Calculated properties

r²SCAN+D3(BJ)-ATM gives Bi<sub>2</sub>Si<sub>2</sub>O<sub>7</sub> (C2/m, No. 12) (at 3 GPa) a lowest zone-centre optic mode frequency (negative when imaginary) of 60.49 cm-1, a mean electronic dielectric constant ε<sub>∞</sub> of 4.005 and a directionally averaged long-wavelength refractive index of 2.001.
PET-MAD-S 1.6 (machine-learned potential) predicts that Ru<sub>4</sub>RhAl (P-6m2, No. 187) has a lowest zone-centre optic mode frequency (negative when imaginary) of 72.19 cm-1.
r²SCAN predicts that FeN<sub>4</sub> (P-1, No. 2) (-3% biaxial strain in the (001) plane, other dimensions held) has a lowest zone-centre optic mode frequency (negative when imaginary) of 364.4 cm-1.
GGA-PBEsol predicts that monoclinic BaBiO<sub>3</sub> (C2/m, No. 12) (-2% biaxial strain in the (001) plane) has a lowest zone-centre optic mode frequency (negative when imaginary) of 68.53 cm-1.
HSE06+D3 predicts that YSeI (Pmmn, No. 59) (-2% biaxial strain in the (001) plane) has a lowest zone-centre optic mode frequency (negative when imaginary) of 40.21 cm-1.
rev-vdW-DF2 predicts that As4Se3 (R-3m) (at 4.5 GPa) has a lowest zone-centre optic mode frequency (negative when imaginary) of 53.29 cm-1.
PET-OMAD-S+D3(BJ) (machine-learned potential) gives LiMgBi (P6<sub>3</sub>mc, No. 186) a lowest zone-centre optic mode frequency (negative when imaginary) of 45.75 cm-1.
r²SCAN gives Ba2Mn2FeCoP4 (C222) a lowest zone-centre optic mode frequency (negative when imaginary) of 86.54 cm-1.
rVV10 gives PtSBr<sub>2</sub> (P2<sub>1</sub>/m, No. 11) a lowest zone-centre optic mode frequency (negative when imaginary) of 36.28 cm-1.
GGA-PBEsol gives SrAgCuGe<sub>2</sub> (I-4m2, No. 119) a lowest zone-centre optic mode frequency (negative when imaginary) of 53.21 cm-1, a phonon-induced electrical resistivity parallel to the basal plane at 300 K of 15.35 μΩ·cm, a phonon-induced electrical resistivity in the c direction at 300 K of 7.946 μΩ·cm, a dimensionless electron–phonon coupling λ<sub>el</sub>-ph of 0.331 and an electron mean free path at 300 K of 11.78 nm.
MACE-MPA-0 (machine-learned potential) gives LiAgPb<sub>2</sub>I<sub>6</sub> (R3, No. 146) a lowest zone-centre optic mode frequency (negative when imaginary) of 21.21 cm-1.
HISS predicts that W<sub>3</sub>V (Cmmm, No. 65) has a lowest zone-centre optic mode frequency (negative when imaginary) of 107.2 cm-1.